Calculated properties

| Formula | Symmetry | Functional | Remark | Energy relative to the composition-weighted average of Li2O and K2O in their Fm-3m forms [meV per atom] |
|---|---|---|---|---|
| KLi7O4 | P-43m, No. 215 | PBEsol+D3(BJ) | doubtful: it includes the strain energy of another functional's geometry | 219.8 |